Calculated properties

Within DFT (r2SCAN), a neutral vacancy on the zinc sublattice (V$_\text{Zn}$) (next to 4 Se) in Cd$_{3}$Zn$_{2}$Se$_{4}$Te (space group No. 160) (40-atom cell) (remark: doubtful: the moment doesn't fit the electron count, so bands are partly filled on this k-mesh) is found to have a cell spin magnetic moment of 1.556 Bohr magnetons and a largest local spin magnetic moment μ$_{spin}$ of 0.201 Bohr magnetons.
PdAuSn$_{6}$Sb$_{2}$(100) surface (space group No. 5) (11.6 Å film) was studied in r²SCAN+SOC (remark: doubtful: it includes the strain energy of another functional's geometry), where its surface energy equals 0.33 J/m^2.
Within DFT (PBEsol), Mo$_{3}$Al$_{8}$(100) surface (space group No. 12) (9.0 Å film) is found to have a theoretical bandgap energy of 0.00 eV.
A neutral Mo-on-Co antisite (next to 10 Co and 2 Mo) in MoCo8 (space group I4/mmm) (27-atom cell, Co-rich) was studied in DFT (r2SCAN), where its energy of formation equals -0.63 eV.
Ca2Ni12P7 (space group P-6) was studied in rVV10, where its mean density of states in a window of roughly ±0.4 eV centred on E$_{F}$ equals 0.556 states/eV per atom.
MgScS$_{2}$(11$\bar{2}$0) surface (space group No. 166) (7.2 Å film) was studied in r²SCAN+rVV10, where its surface energy equals 1.26 J/m^2.
BeHg2ZnSeTe3 (space group Pm) was studied in DFT (r2SCAN) (remark: doubtful), where its directionally averaged hole effective mass (harmonic mean) equals 0.194 m0.
Silicon at the indium position (Si$_\text{In}$) (site 3 of 6) in a sheet of In$_{6}$Ga$_{2}$TeSe$_{7}$ (1 in 12) was studied in r²SCAN-L (remark: doubtful), where its electron work function equals 3.79 eV.
Within HSE06+D3, BiSbSe4 (space group P-1) is found to have a volume per atom of 29.0 Å³ per atom.
Within DFT (PBEsol), N substituting for O (site 1 of 3) in BaPbHf2O6 (space group Imm2) (1 in 18) is found to have a cell spin magnetic moment of 1 Bohr magnetons and a largest local spin magnetic moment μ$_{spin}$ of 0.574 Bohr magnetons.
Within revPBE0, Y$_{4}$Zr$_{3}$O$_{12}$ (space group No. 2) is found to have a theoretical width of the largest electronic gap close to E$_{F}$ of 6.640 eV and a theoretical energy gap between occupied and unoccupied states of 6.640 eV.
L-Mg$_{2}$NF(110) surface (4.4 Å film) was studied in HSEsol, where its conduction band minimum below the vacuum level equals 3.74 eV.
Within DFT-LDA, TiTaAl (space group No. 194) is found to have a mean density of states in a window of roughly ±0.2 eV centred on E$_{F}$ of 0.426 states/eV per atom.
Within hybrid DFT (HSE06), SrPtAuSn$_{2}$(100) surface (space group No. 129) (7.0 Å film) (remark: doubtful) is found to have a mean density of states in a window of roughly ±0.2 eV centred on E$_{F}$ of 0.404 states/eV per atom.
Within r²SCAN+rVV10, the (010) surface of Cd2SSe (space group Pmmn) (11.0 Å film) (remark: doubtful: it includes the strain energy of another functional's geometry) is found to have a surface energy of 0.51 J/m^2.
Lithium at the nickel position (Li$_\text{Ni}$) (site 4 of 4) in Fe$_{4}$Pt$_{3}$Ni$_{7}$ (space group No. 123) (14.3% Li) was studied in DFT (r2SCAN), where its mean density of states in a window of roughly ±0.4 eV centred on E$_{F}$ equals 0.868 states/eV per atom, its degree of spin polarisation around E$_{F}$ equals -59.32 %, its cell spin magnetic moment equals 16.8 Bohr magnetons and its largest local spin magnetic moment μ$_{spin}$ equals 2.972 Bohr magnetons.